HSE06 on r2SCAN geometries gives an H atom (of a hydroxyl; nearest O at 0.965 and 2.32 Å; its O has Zn at 1.97 Å (which has 4 O), Zn at 2.05 Å (5 O)) at interstitial H (charge -1; as a hydroxyl; nearest metals Zn at 2.3 Å, Zn at 2.5 Å, Ga at 2.6 Å, Zn at 2.6 Å and Ga at 2.7 Å) in InGaZnO4 in the amorphous state (remark: such values missed their lab check, which had only other elements; a learned potential made the glass; metals trap two of the electrons, and in HSE06 such forms are almost never as stable as charge +1) a quadrupole coupling C_Q of ²H of 0.303 MHz and a field-gradient asymmetry η of 0.06.